[DFT (r2SCAN)] SrPd4O8 (space group #166): effective mass of holes in the a–b plane = 2.7 m_e
[DFT (r2SCAN)] La3SbO7 (space group #63): mh* along a = 1.1 m_e, effective mass of holes in the c direction = 5.2 m_e, hole effective mass along the b axis = 5.2 m_e
[r²SCAN+rVV10] K9BiP4S16 (space group #18): mh* along a = 2.4 m_e, hole effective mass along the b axis = 5.3 m_e, effective mass of holes in the c direction = 16 m_e
[DFT (r2SCAN)] FrLiNd2O4 (space group #63): effective mass of holes in the c direction = 2.6 m_e, mh* along a = 6.4 m_e, hole effective mass along the b axis = 19 m_e
[r²SCAN+rVV10] CsBaTaS4 (space group P21/m): hole effective mass along the b axis = 0.69 m_e, hole eff. mass (8° from a) = 4.3 m_e, hole effective mass at 8° from the c* axis = 29 m_e
[r²SCAN+rVV10] RbNaAg2Cl4 (space group #23): hole effective mass along the b axis = 0.60 m_e, mh* along a = 0.70 m_e, effective mass of holes in the c direction = 1.7 m_e
[DFT (r2SCAN)] K2SbB3O8 (space group P21/c): hole effective mass mh* at 4° from the (100) normal = 23 m_e, hole effective mass along the b axis = 29 m_e
[r²SCAN+U+rVV10] Pb3VBr2Cl6 (space group #12): hole effective mass along the b axis = 29 m_e
[r²SCAN+U] Cs5CdNi4F15 (space group P63/mmc): effective mass of holes in the a–b plane = 39 m_e
[r²SCAN+rVV10] K2Ba2O3 (space group C2/m): hole effective mass along the b axis = 1.7 m_e, mh* along a = 2.7 m_e
[r²SCAN+U+rVV10] LiTlFe2Br8 (space group #12): effective mass of holes at an angle of 15° to [10−1] = 3.6 m_e, hole effective mass along the b axis = 4.3 m_e, effective mass of holes at an angle of 7° to [101] = 5.7 m_e
[DFT (r2SCAN)] Li2LaNpO6 (space group #148): effective mass of holes in the a–b plane = 3.1 m_e, effective mass of holes in the c direction = 5.5 m_e